Calculated properties

Task: estimate the optB86b-vdW on r2SCAN geometries result for Ge in an interstitial position in cobalt disilicide (CoSi2) (space group Fm-3m) (remark: not checked against measurements; a lower, disordered structure isn't counted; it pushes an atom of Co off its site).
Answer: solution energy (against bulk Ge) 2.03 eV

Task: estimate the ωB97X-D3(BJ) result for gaseous GaMe(NEt2) (name: (diethylamido)(methyl)gallium).
Answer: Hirshfeld charge on the Ga atom 0.31 e, Hirshfeld charge on the methyl ligand -0.14 e, Hirshfeld charge on the diethylamido ligand -0.17 e, Hirshfeld spin population on the Ga atom 0.72, Hirshfeld spin population on the methyl ligand 0.16 and Hirshfeld spin population on the diethylamido ligand 0.12

Q: What does transition-state theory on RPBE//r2SCAN+rVV10 give for the ligand transfer F* + SiHCl(CH3)2 → Cl* + SiHF(CH3)2, which hands Cl to a top In atom (originally bonded to 3 O and 3 F) on fluorinated (111)-oriented slab of bixbyite In2O3 with 3.4 × 10¹⁴ fluorine atoms per cm² (1.78 nm² cell) (remark: r2SCAN+rVV10 missed its lab check on barriers)?
A: The log10 of the rate of crossing the barrier in s⁻¹ (from the gas at 1 Torr, per free site, 150 °C) is -17.2, the log10 of the rate of crossing the barrier in s⁻¹ (from the gas at 1 Torr, per free site, 250 °C) is -13.8 and the log10 of the rate of crossing the barrier in s⁻¹ (from the gas at 1 Torr, per free site, 350 °C) is -11.4.

Task: estimate the r²SCAN result for an undercoordinated Si atom (two bonds to O, one to Si, one dangling) near the boundary between SiO2 and the (110) surface of Si0.75Ge0.25 strained to a Si substrate (1.4 Å into the amorphous SiO2 from interface 1, total charge 0, reaction: Si• + NH3 → Si-NH2 + H) (remark: one path at one site in one model; the released atom ends up bonded, not free; an end point may not be fully relaxed; more than one step, with one saddle converged; the path dips below its end; only H's modes are counted; not checked against measurements).
Answer: zero-point correction to the forward barrier (with hydrogen) -0.036 eV, zero-point correction to the forward barrier (with deuterium) -0.025 eV, zero-point correction to the reverse barrier (with hydrogen) 0.156 eV, zero-point correction to the reverse barrier (with deuterium) 0.110 eV, zero-point correction to the reaction energy (with hydrogen) -0.192 eV and zero-point correction to the reaction energy (with deuterium) -0.136 eV